[MACE-MPA-0 (machine-learned potential)] ZnHgSeTe in R3m, ε_[0001] = -3%, uniaxial: strain energy E_s = 5.050 meV atom⁻¹, uniaxial normal stress (compression negative) = -1.743 GPa
[PBE+rVV10L] ZrPtS4 (zirconium platinum sulfide) in P2/m, -3% equibiaxial strain in (100) (remark: doubtful): conduction-band effective mass = 0.63 m_0
[BLYP] ScZr2C3 (scandium zirconium carbide) in I4/mmm: density of states N(E) averaged over approximately E_F ± 0.2 eV = 0.362 states/eV per atom
[LDA] hexagonal BN, +2% equibiaxial strain in (0001): strain energy E_s = 23.29 meV atom⁻¹, mean in-plane normal stress in the tension-positive convention = 20.81 GPa
[rev-vdW-DF2] SnGeSSe in P21/m, -1% biaxial strain in the (001) plane: computed E_g^dir = 0.887 eV
[r²SCAN] BaCaTi2O6 (barium calcium titanium oxide) in Amm2 (remark: without LO-TO splitting): maximum zone-center phonon frequency (no LO-TO splitting) = 767 cm-1
[PBEsol] Li2NbBiO6 in R3, +2% biaxial strain in the (0001) plane: relative change in the (0001) interplanar spacing = 0.118 %
[PBE] In4P3Sb in Cm: ΔE_f = -0.17 eV per atom
[PBE] Ti2HfSrBa2O9 in Cmmm, under biaxial strain of +2% in the (001) plane, other dimensions fixed: strain energy E_s = 11.53 meV atom⁻¹, mean in-plane normal stress in the tension-positive convention = 6.856 GPa
[PBE+D3(BJ)] InAl5P6 (indium aluminum phosphide) in Cm: harmonic mean of the directional hole effective masses = 0.407 m_0
[PBE] ZrRuPtSi2 (zirconium ruthenium platinum silicide) in I-4m2: resistivity–mean free path product in the basal plane = 16.63 10⁻¹⁶ Ω m², ρ_0λ along c = 9.479 10⁻¹⁶ Ω m², Voigt-Reuss-Hill Poisson ratio ν_VRH = 0.293, v_L (polycrystal) = 5.828 km s⁻¹, polycrystalline transverse sound velocity = 3.153 km s⁻¹, θ_D from elastic constants = 417.6 K
[PBE] In2AlGaO6 (indium aluminum gallium oxide) in R3, -2% equibiaxial strain in (0001) (remark: doubtful): harmonic mean of the directional hole effective masses = 1.572 m_0
[optB86b-vdW] TiMoSe4 (titanium molybdenum selenide) in P-3m1, same cell size and shape as WMoSe4: density of states N(E) averaged over approximately E_F ± 0.4 eV = 0.318 states/eV per atom
[HSE06+D3(BJ)] GaAl4P4As in R3m, at 2 GPa: computed E_g^dir = 2.830 eV
[PBE] LuSiGeNbO8 in I-4m2: conduction-band effective mass = 2.30 m_0
[SevenNet-0 (machine-learned potential)] In3Li5O4 (indium lithium oxide) in C2/m (remark: without LO-TO splitting): maximum zone-center phonon frequency (no LO-TO splitting) = 871 cm-1
[PBEsol] TiSi2O6 in C222, at 4 GPa: computed E_g^dir = 4.287 eV
[PET-OMat-S (machine-learned potential)] CoRu2Si6 (cobalt ruthenium silicide) in P-3m1: G_Hill = 38.61 GPa, Hill-averaged Young's modulus = 107.4 GPa, C11 = 197.9 GPa, C12 = 127.0 GPa, C13 = 152.5 GPa, C33 = 224.9 GPa
[PBE] VN (vanadium nitride) in P63mc: N(E_F) = 0.487 states/eV per atom, Fermi-surface average of v_F = 2.230 10⁵ m/s
[HSE06@PBE] Si2GeO6 in C222, under biaxial strain of +2% in the (010) plane, other dimensions fixed: computed energy band gap = 6.38 eV
[LDA] Zr2SSe2Te in P3m1: density of states N(E) averaged over approximately E_F ± 0.4 eV = 0.484 states/eV per atom
[PW91] HgBr2 (mercury bromide), nanosheet: computed E_g^dir = 2.153 eV
[EAM (force field)] AlCu in R-3m, +2.4% biaxial strain in the (10-10) plane: strain energy E_s = 9.090 meV atom⁻¹, mean in-plane normal stress in the tension-positive convention = 4.504 GPa
[PET-OMat-S (machine-learned potential)] WS3 (tungsten sulfide) in P-421m (remark: doubtful: it includes the strain energy of another functional's geometry): ΔE_f = -0.21 eV per atom
[revPBE] ZnGePSb in Pmm2: density of states N(E) averaged over approximately E_F ± 0.2 eV = 0.173 states/eV per atom, Fermi-surface average of v_F = 3.666 10⁵ m/s
[PBE+D3(BJ)] Mg2AsI in R3m (remark: doubtful): low-frequency dielectric constant = 9.9
[rev-vdW-DF2] PdRbCsBr5Cl in Imm2: volume per atom = 31.9 Å³/atom
[rVV10] alpha-GeS: computed energy band gap = 1.33 eV [expt.: band gap = 1.77 eV (298 K)]
[WC] GaInN2 in R-3m (remark: doubtful): harmonic mean of the directional hole effective masses = 0.588 m_0
[PBE+D3(BJ)] BiSb3Te6 in Cm, +1% biaxial strain in the (001) plane: a = 15.37 Å, unit-cell edge length b = 4.297 Å, c lattice constant = 9.570 Å, mass density = 7.061 g/cc, average nearest-neighbor distance = 2.918 Å, minimum distance from Sb to its nearest neighbors = 2.879 Å
[PET-OMat-S (machine-learned potential)] MgCdCo2O4 (magnesium cadmium cobalt oxide) in Pm (remark: not the ground state): G_Hill = 28.26 GPa, Hill-averaged Young's modulus = 78.15 GPa, Voigt-Reuss-Hill Poisson ratio ν_VRH = 0.383, v_L (polycrystal) = 5.483 km s⁻¹, polycrystalline transverse sound velocity = 2.390 km s⁻¹, θ_D from elastic constants = 338.6 K
[revTPSS] SrPbZr2O6 (strontium lead zirconium oxide) in I-42m (remark: doubtful): conduction-band effective mass = 0.48 m_0